| formula | symmetry | system | method | remark | result | measured |
|---|---|---|---|---|---|---|
| TiTaCN | R3m | - | r²SCAN | - | density of states N(E) averaged over approximately E_F ± 0.2 eV 0.327 states/eV per atom; Fermi-surface average of v_F 6.754 10⁵ m/s | - |
| LuLa | - | (112̄0) thin film, ~11 Å thick, outermost La replaced by Ca | r²SCAN | - | workfunction 2.78 eV | - |
| HfSnGe₂O₈ | P1̄ | - | SCAN | doubtful: it includes the strain energy of another functional's geometry | alloy formation enthalpy from the C2/m parent compounds HfSn₃O₈ and HfGe₃O₈ 10.12 meV/atom | - |
| CdZn4Te5 | R3m | (11-20) surface, 6.5 Å film | GGA-PBEsol | - | surface energy σ 0.33 J/m^2 | - |
| Ba₂TiNbO₆ | P4/mmm | neutral point defect Ti_Ba, calculated in a cell of 30 atoms | r²SCAN | - | average outward movement of the atoms coordinating the defect site -0.007 Å; largest displacement magnitude among host-lattice atoms 0.152 Å | - |
| ordered GaSb₀.₇₅P₀.₂₅ | P4̄3m | - | GGA-PBEsol | - | bulk modulus K 58 GPa | - |
| zinc-blende Si₀.₅Ge₀.₅ | - | - | AM05 | - | theoretical width of the largest electronic gap close to E_F 0.609 eV; theoretical gap between the highest occupied and lowest unoccupied levels 0.609 eV | Si0.5Ge0.5 (alloy, amorphous): optical gap 1.43 eV (film, hydrogenated a-Si,Ge:H, about 50 at.% Ge, magnetron sputtered, Tauc plot) |
| Ge2SeTe | P21/m | - | LDA | - | electron effective mass 0.21 m₀ | - |
| In2GaAlO6 | P-6m2 | neutral O vacancy (next to 3 Ga), 30-atom cell | HSE06@PBE | - | theoretical width of the largest electronic gap close to E_F 2.524 eV; theoretical gap between the highest occupied and lowest unoccupied levels 2.524 eV | - |
| Al₂InGa₂P₃As₂ | Cm | - | GGA-PBE | - | cell parameter a 13.33 Å; unit cell dimension b 4.010 Å; unit-cell parameter c 9.850 Å; calculated density 3.991 g/cc; mean nearest-neighbour (NN) spacing 2.429 Å; interaxial angle β in the conventional cell 119.5 deg | - |
| MgCd₂Zn₃O₆ | P3m1 | point defect Al_Cd (site 2 of 2), 1 out of 6 | LDA | - | cell parameter a 3.292 Å; unit-cell parameter c 15.97 Å; average distance from the dopant site to its 4 nearest neighbors 1.772 Å; relative change in volume per atom -2.063 % | - |
| HfTiNbN₃ | I4mm | - | GGA-PBEsol | - | density of states N(E) averaged over approximately E_F ± 0.2 eV 0.368 states/eV per atom | - |
| SnSi₂Ge₃ | P3m1 | (112̄0) surface plane, 6.1-Å-thick slab passivated with hydrogen | GGA-PBEsol | - | ionization potential (IP) 4.67 eV | - |
| PbGeO₃ | C2/m | - | GGA-PBEsol | without LO-TO splitting | highest Γ-point phonon frequency 697 cm⁻¹ | - |
| HfV₂TiO₈ | Pm | - | GGA-PBE | doubtful: it includes the strain energy of another functional's geometry | formation energy -2.78 eV atom⁻¹ | - |
| Cs₂O | R3̄m | (112̄0) surface plane, 4.3 Å slab | HSE06@PBE | - | ionization potential (IP) 3.15 eV | - |
| Ba₃SiO₅ | I4/mcm | - | vdW-DF | doubtful: it includes the strain energy of another functional's geometry | formation energy -3.10 eV atom⁻¹ | - |
| tetragonal zircon BiVO₄ | I4₁/amd | (110) surface plane, 5.2 Å slab | GGA-PBEsol | - | CBM depth below vacuum 4.53 eV | - |
| Zr2AlN | P63/mmc | Ga substituting for Al, 1 in 8 | GGA-PBE | - | cell parameter a 3.255 Å; unit-cell parameter c 14.36 Å; average distance from the dopant site to its 12 nearest neighbors 3.113 Å; relative change in volume per atom -0.171 % | - |
| ordered Hf₀.₅Zr₀.₅O₂ | I4₁/a | (110) surface plane, 5.4 Å slab | GGA-PBEsol | - | ionization potential (IP) 5.29 eV | - |
| TaAs | I4₁md | - | r²SCAN | - | cell parameter a 3.442 Å; unit-cell parameter c 11.75 Å; calculated density 12.21 g/cc; mean nearest-neighbour (NN) spacing 2.613 Å; shortest interatomic distance d_min 2.613 Å | a = 3.437, c = 11.656 Å (NbAs type) |
| Li₂ZrN₂ | P3̄m1 | - | PET-OMAD-S (machine-learned potential) | - | volume 9.9 Å3/atom | - |
| ordered Ga₀.₅Al₀.₅As | P3m1 | neutral point defect Ga_As (site 6 of 8), 48-atom supercell, referenced to the pure elements | r²SCAN | - | formation enthalpy 2.65 eV | - |
| In₃Ga₂P₃As₂ | Imm2 | (010) surface plane, 8.1 Å slab | r²SCAN | - | CBM depth below vacuum 4.00 eV | - |